Computed values

formula  system  theory  remark  ¹⁷O quadrupole coupling constant (C_Q) [MHz]  EFG asymmetry parameter η
amorphous InGaZnO4 cooled from the melt at 3 K/ps  O atom (bonded to 2 In, 1 Ga and 1 Zn; 2.81 Å from the defect) at interstitial H (charge -1; as H on metal; nearest metals Zn at 1.6 Å, Zn at 1.9 Å, In at 2.5 Å, Zn at 2.7 Å and In at 2.8 Å)  r2SCAN  such values missed their lab check; a learned potential made the glass; usually not the lowest form at this charge; includes a lasting rearrangement of the glass; the sign means little, as η is near 1  1.69  0.94